crystal; space group; method; net magnetization [Bohr magnetons per atom]
TaO2F; Cc; DFT (r2SCAN); 0.00
Ba2(O2)F2; C2/m, monoclinic; DFT (r2SCAN); 0.00
TaH2; P63mc, hexagonal; DFT (r2SCAN); 0.00
Li2AuTe; Fm-3m, cubic; DFT (PBEsol); 0.00
KBiTe2; R-3m, rhombohedral; hybrid DFT (HSE06); 0.00
Hf2B2Bi; P-6m2, hexagonal; rev-vdW-DF2; 0.00
CsIrH3; P63/mmc, hexagonal; DFT (r2SCAN); 0.00
SnI2; Cmc21, orthorhombic; optB86b-vdW; 0.00